DFT results

At the PET-OMAD-S (machine-learned potential) level, a neutral Ag-on-Au antisite in Mg3AuAg2 (P-3m1) (36-atom cell, from the pure elements) shows a formation enthalpy of 0.8 eV.
According to PET-MAD-S 1.6 (machine-learned potential), neutral antisite copper on the tin sublattice in SnCuAg2 (No. 123) (32-atom simulation cell, with respect to the elemental phases) has a formation enthalpy of 0.3 eV.
At the GGA-PBEsol level, neutral antisite beryllium on the germanium sublattice in BeGePAs (No. 9) (40-atom simulation cell, with respect to the elemental phases) shows a formation enthalpy of 1.1 eV.
According to GGA-PBEsol, a neutral copper vacancy in Cu3YO4 (No. 223) (32-atom simulation cell, with respect to the elemental phases) has a formation enthalpy of 0.1 eV.
At the HSE06 level, a neutral potassium vacancy in InKSbH (No. 160) (52-atom simulation cell, with respect to the elemental phases) (remark: doubtful: it includes the strain energy of another functional's geometry) shows a formation enthalpy of 2.3 eV.
At the SevenNet-l3i5 (machine-learned potential) level, a neutral Mg vacancy in Mg2CuAs2O8 (P-1) (26-atom cell, from the pure elements) shows a formation enthalpy of 7.7 eV.
At the GGA-PBEsol level, neutral antisite phosphorus on the beryllium sublattice in Be2SrP2 (No. 139) (25-atom simulation cell, with respect to the elemental phases) shows a formation enthalpy of 3.2 eV.
At the vdW-DF2 level, neutral antisite palladium on the silicon sublattice (6-fold site) in AuPd2Si4 (No. 166) (28-atom simulation cell, with respect to the elemental phases) (remark: doubtful: it includes the strain energy of another functional's geometry) shows a formation enthalpy of -0.5 eV.
According to HSE06+D3(BJ), a neutral iodine vacancy in CdCa2I6 (No. 162) (27-atom simulation cell, with respect to the elemental phases) (remark: doubtful: it includes the strain energy of another functional's geometry) has a formation enthalpy of 4.0 eV.
According to r²SCAN, a neutral Mo vacancy (site 2 of 3) in Mo3Rh5 (Amm2) (32-atom cell, Mo-rich) has a formation enthalpy of 2.0 eV.
According to HSE06, a neutral strontium vacancy in SnNiSrGe2 (No. 107) (25-atom simulation cell, with respect to the elemental phases) (remark: doubtful: it includes the strain energy of another functional's geometry) has a formation enthalpy of 2.8 eV.
According to HSE06, a neutral rubidium self-interstitial in RbHS (No. 160) (36-atom simulation cell, with respect to the elemental phases) (remark: doubtful: it includes the strain energy of another functional's geometry) has a formation enthalpy of 2.1 eV.
According to HSE06, a neutral hydrogen vacancy in H4MnO2Br2 (No. 12) (36-atom simulation cell, with respect to the elemental phases) (remark: not the ground state; doubtful: it includes the strain energy of another functional's geometry) has a formation enthalpy of 2.1 eV.
According to r²SCAN, a neutral cobalt vacancy (site 1 of 4) in Pt2Co4TaTi (No. 25) (32-atom simulation cell, with respect to the elemental phases) (remark: doubtful) has a formation enthalpy of 1.7 eV.
According to r²SCAN, a neutral niobium vacancy (14-fold site) in MoW2Nb2Ta (No. 38) (24-atom simulation cell, with respect to the elemental phases) has a formation enthalpy of 3.5 eV.
At the GGA-PBEsol level, a neutral Pd-on-Ni antisite (site 5 of 5) in CoPdNi5 (I4mm) (35-atom cell, from the pure elements) shows a formation enthalpy of 0.2 eV.